Relaxed structures from a DFT study of the reaction PH2* → PH* + H* (decomposition of an adsorbed fragment; the group's H moves to a surface C atom that is bonded to its site) at two bonded surface atoms (C-PH2 and bare C) on otherwise H-covered diamond(110)

They can include metastable forms, forms that only their symmetry keeps from distorting, and reference structures, such as a clean host or a free molecule. Many lattices were held, and may come from another functional. Learned potentials proposed many of the starting structures, and made any amorphous part.

A slab (96 C, 48 H and 1 P atoms, net moment 1 μB), relaxed in r2SCAN+rVV10 with the first 48 atoms held:
145
Lattice="10.0618 0 0 0 10.6722 0 0 0 20" pbc="T T F"
H 0 0.266 6
H 2.515 0.266 6
H 5.031 0.266 6
H 7.546 0.266 6
H 1.258 2.402 6
H 3.773 2.402 6
H 6.289 2.402 6
H 8.804 2.402 6
H 0 3.823 6
H 2.515 3.823 6
H 5.031 3.823 6
H 7.546 3.823 6
H 1.258 5.96 6
H 3.773 5.96 6
H 6.289 5.96 6
H 8.804 5.96 6
H 0 7.381 6
H 2.515 7.381 6
H 5.031 7.381 6
H 7.546 7.381 6
H 1.258 9.517 6
H 3.773 9.517 6
H 6.289 9.517 6
H 8.804 9.517 6
C 0 0.889 6.882
C 2.515 0.889 6.882
C 5.031 0.889 6.882
C 7.546 0.889 6.882
C 1.258 1.779 6.882
C 3.773 1.779 6.882
C 6.289 1.779 6.882
C 8.804 1.779 6.882
C 0 4.447 6.882
C 2.515 4.447 6.882
C 5.031 4.447 6.882
C 7.546 4.447 6.882
C 1.258 5.336 6.882
C 3.773 5.336 6.882
C 6.289 5.336 6.882
C 8.804 5.336 6.882
C 0 8.004 6.882
C 2.515 8.004 6.882
C 5.031 8.004 6.882
C 7.546 8.004 6.882
C 1.258 8.893 6.882
C 3.773 8.893 6.882
C 6.289 8.893 6.882
C 8.804 8.893 6.882
C 1.257 2.669 8.124
C 3.773 2.672 8.115
C 6.29 2.669 8.125
C 8.804 2.67 8.124
C 0 3.557 8.125
C 2.515 3.557 8.125
C 5.032 3.554 8.143
C 7.546 3.557 8.124
C 1.258 6.227 8.125
C 3.775 6.225 8.126
C 6.286 6.225 8.127
C 8.804 6.227 8.126
C 0 7.114 8.126
C 2.515 7.114 8.126
C 5.031 7.114 8.127
C 7.545 7.114 8.127
C 1.257 9.785 8.124
C 3.773 9.784 8.123
C 6.289 9.784 8.124
C 8.805 9.784 8.124
C 0 10.67 8.123
C 2.515 10.67 8.122
C 5.032 10.67 8.121
C 7.548 10.67 8.124
C 0 0.891 9.383
C 2.514 0.889 9.378
C 5.033 0.89 9.377
C 7.549 0.89 9.383
C 1.257 1.774 9.382
C 3.774 1.765 9.375
C 6.291 1.772 9.376
C 8.806 1.774 9.383
C 0 4.45 9.387
C 7.546 4.448 9.385
C 2.514 4.452 9.384
C 5.031 4.458 9.431
C 1.257 5.334 9.389
C 3.771 5.335 9.397
C 6.289 5.334 9.398
C 8.803 5.334 9.388
C 0 8.009 9.388
C 2.513 8.014 9.385
C 5.031 8.012 9.387
C 7.546 8.01 9.388
C 1.258 8.896 9.387
C 3.773 8.895 9.386
C 6.287 8.895 9.388
C 8.805 8.892 9.386
C 3.767 2.706 10.525
C 1.255 2.677 10.616
C 6.304 2.658 10.617
C 8.808 2.683 10.612
C 0.003 3.538 10.615
C 2.52 3.516 10.623
C 7.55 3.533 10.607
C 1.258 6.247 10.618
C 8.803 6.245 10.618
C 3.763 6.259 10.611
C 6.289 6.252 10.618
C -0.001 7.098 10.619
C 2.511 7.108 10.612
C 5.027 7.103 10.617
C 7.547 7.103 10.619
C 1.261 9.81 10.621
C 3.773 9.809 10.616
C 6.286 9.81 10.622
C 8.805 9.801 10.616
C 0 10.657 10.617
C 2.52 10.665 10.614
C 5.027 10.666 10.614
C 7.549 10.655 10.617
C 5.026 3.484 10.707
H 2.547 0.619 11.517
H 5 0.62 11.517
H 7.558 0.578 11.535
H 10.056 0.584 11.533
H 6.353 2.03 11.508
H 1.25 2.078 11.531
H 8.805 2.088 11.531
H 0.003 4.133 11.534
H 2.533 4.116 11.538
H 7.558 4.132 11.52
H 8.801 5.648 11.537
H 1.266 5.65 11.536
H 3.75 5.675 11.53
H 6.296 5.659 11.536
H 0 7.695 11.536
H 2.511 7.703 11.531
H 5.027 7.697 11.536
H 7.548 7.7 11.536
H 1.263 9.213 11.538
H 3.774 9.215 11.535
H 6.282 9.213 11.539
H 8.806 9.204 11.534
P 4.866 4.01 12.565
H 6.238 4.053 12.932
H 4.738 2.655 12.987

A slab (96 C, 48 H and 1 P atoms, net moment 1 μB), relaxed in r2SCAN+rVV10 with the first 48 atoms held:
145
Lattice="10.0618 0 0 0 10.6722 0 0 0 20" pbc="T T F"
H 0 0.266 6
H 2.515 0.266 6
H 5.031 0.266 6
H 7.546 0.266 6
H 1.258 2.402 6
H 3.773 2.402 6
H 6.289 2.402 6
H 8.804 2.402 6
H 0 3.823 6
H 2.515 3.823 6
H 5.031 3.823 6
H 7.546 3.823 6
H 1.258 5.96 6
H 3.773 5.96 6
H 6.289 5.96 6
H 8.804 5.96 6
H 0 7.381 6
H 2.515 7.381 6
H 5.031 7.381 6
H 7.546 7.381 6
H 1.258 9.517 6
H 3.773 9.517 6
H 6.289 9.517 6
H 8.804 9.517 6
C 0 0.889 6.882
C 2.515 0.889 6.882
C 5.031 0.889 6.882
C 7.546 0.889 6.882
C 1.258 1.779 6.882
C 3.773 1.779 6.882
C 6.289 1.779 6.882
C 8.804 1.779 6.882
C 0 4.447 6.882
C 2.515 4.447 6.882
C 5.031 4.447 6.882
C 7.546 4.447 6.882
C 1.258 5.336 6.882
C 3.773 5.336 6.882
C 6.289 5.336 6.882
C 8.804 5.336 6.882
C 0 8.004 6.882
C 2.515 8.004 6.882
C 5.031 8.004 6.882
C 7.546 8.004 6.882
C 1.258 8.893 6.882
C 3.773 8.893 6.882
C 6.289 8.893 6.882
C 8.804 8.893 6.882
C 1.258 2.67 8.124
C 3.773 2.67 8.126
C 6.289 2.67 8.126
C 8.804 2.669 8.124
C 0 3.557 8.124
C 2.516 3.557 8.125
C 5.031 3.555 8.142
C 7.546 3.557 8.123
C 1.258 6.227 8.125
C 3.775 6.225 8.125
C 6.286 6.225 8.126
C 8.804 6.227 8.125
C 0 7.113 8.124
C 2.516 7.113 8.125
C 5.031 7.114 8.125
C 7.545 7.113 8.126
C 1.257 9.785 8.123
C 3.773 9.785 8.123
C 6.289 9.785 8.124
C 8.804 9.784 8.123
C 0 10.671 8.123
C 2.515 10.671 8.123
C 5.031 10.671 8.123
C 7.547 10.671 8.124
C 0 0.891 9.383
C 2.514 0.891 9.384
C 5.032 0.891 9.383
C 7.548 0.891 9.384
C 1.257 1.775 9.384
C 3.774 1.773 9.378
C 6.289 1.775 9.38
C 8.806 1.774 9.383
C 2.516 4.449 9.386
C 7.547 4.448 9.383
C 0 4.45 9.386
C 5.031 4.455 9.427
C 1.258 5.334 9.386
C 3.772 5.335 9.393
C 6.288 5.333 9.395
C 8.804 5.334 9.386
C -0.001 8.007 9.384
C 2.513 8.012 9.382
C 5.03 8.011 9.383
C 7.546 8.01 9.385
C 1.256 8.893 9.383
C 3.772 8.893 9.384
C 6.288 8.893 9.384
C 8.804 8.891 9.384
C 1.256 2.685 10.614
C 3.762 2.666 10.614
C 6.302 2.671 10.619
C 8.808 2.684 10.611
C 0.001 3.539 10.615
C 2.513 3.536 10.612
C 7.553 3.535 10.606
C 1.257 6.247 10.615
C 8.803 6.245 10.617
C 3.765 6.26 10.604
C 6.289 6.255 10.61
C 2.51 7.106 10.611
C 5.028 7.103 10.613
C 7.547 7.102 10.617
C 10.061 7.097 10.615
C 1.257 9.801 10.614
C 3.773 9.802 10.615
C 6.288 9.802 10.616
C 8.805 9.801 10.614
C 0 10.654 10.614
C 2.514 10.653 10.615
C 5.031 10.656 10.616
C 7.548 10.653 10.616
C 5.034 3.52 10.695
H -0.001 0.58 11.531
H 2.51 0.576 11.534
H 5.03 0.581 11.534
H 7.552 0.575 11.535
H 3.723 2.044 11.513
H 6.339 2.046 11.515
H 1.257 2.089 11.532
H 8.804 2.09 11.531
H 0 4.135 11.533
H 2.511 4.132 11.53
H 7.565 4.136 11.517
H 8.801 5.649 11.535
H 1.26 5.652 11.534
H 3.763 5.678 11.533
H 6.279 5.66 11.537
H -0.001 7.695 11.533
H 2.512 7.701 11.53
H 5.028 7.695 11.534
H 7.548 7.698 11.534
H 1.256 9.203 11.53
H 3.773 9.205 11.532
H 6.287 9.204 11.533
H 8.806 9.203 11.531
P 4.918 4.11 12.517
H 6.265 3.842 12.898
